crystal & symmetry & theory & result \\
\hline
HfZrMoPd & P4mm, #99 & DFT-r2SCAN & colour CIELAB (L*) 79; colour CIELAB (a*) -1; colour CIELAB (b*) 2; colour CIELAB (C*) 3 \\
Y₃CoSn & P2₁/m, #11 & DFT-r2SCAN & sizes of spin moments (with spin-orbit coupling, Co) 1.41 μB; net spin moment (with spin-orbit coupling) 2.04 μB per formula unit \\
CsWAsO₆ & Ima2, #46 & DFT-r2SCAN & field gradient Vzz (Cs) 3.22 ×10²¹ V/m²; field gradient's asymmetry (Cs) 0.61; quadrupole coupling size (Cs) 0.267 MHz; highest NQR line (Cs) 0.055 MHz; field gradient Vzz (W) 21.5 ×10²¹ V/m²; field gradient's asymmetry (W) 0.97 \\
Nb₄CuGaC₂ & P6̄m2, #187 & DFT-r2SCAN & resistivity times mean free path along worst axis 48.3 ×10⁻¹⁶ Ω m² \\
Sc2InTe4 & Cmcm & r²SCAN+rVV10 & states at Fermi level with spin-orbit coupling 0.20 per eV per atom \\
NaHgBrF2 & P21/m & r²SCAN+rVV10 & electron density of states mass 0.49 m_e; effective density of conduction states at 300 K 8.5e+18 per cm³; distance to the next conduction band 1.56 eV; hole mass 3.9 m_e; hole density of states mass 5.5 m_e; effective density of valence states at 300 K 3.2e+20 per cm³ \\
HfVO4F & C2/m & DFT-r2SCAN & quadrupole coupling size (V) 6.94 MHz; highest NQR line (V) 1.40 MHz; field gradient Vzz (F) 6.46 ×10²¹ V/m²; field gradient's asymmetry (F) 0.11 \\
SrIrN & P42/mmc & DFT-r2SCAN & wavelength (dip in reflectance) 540 nm; reflectance (dip in reflectance) 34 % \\
MnAu₆Zn₅ & P2/m, #10 & DFT-r2SCAN & largest spin moment within a sphere 4.20 μB \\
Sc6RhTe2 & P-62m & DFT-r2SCAN & log moment slope with log volume 3.30; hydrostatic bulk modulus 77.2 GPa \\
Rh₃PtSn₂ & Pmc2₁, #26 & DFT-r2SCAN & interband ε2 (3 eV) 12; interband ε2 (5 eV) 8.2 \\
C10H10N2O2 & P21/c & r²SCAN+rVV10 & energy of formation -0.2 eV/atom \\
Zr₂TiZn₆ & P6/mmm, #191 & DFT-r2SCAN & mean Bader basin volume (Zr) 15.5 Å³; mean Bader basin volume (Ti) 12.5 Å³; mean Bader basin volume (Zn) 17.3 Å³ \\
VCrAl & P3m1, #156 & DFT-HSE06 & theoretical band gap 0.0 eV \\
Li₆MnFe₃(PO₄)₆ & P1, #1 & r²SCAN+U & net moment 0.0 μB/atom \\
La₃Co₂Zn₃ & Cmcm, #63 & DFT-r2SCAN & field gradient Vzz (Co) 2.72 ×10²¹ V/m²; field gradient's asymmetry (Co) 0.99; quadrupole coupling size (Co) 27.6 MHz; highest NQR line (Co) 5.29 MHz \\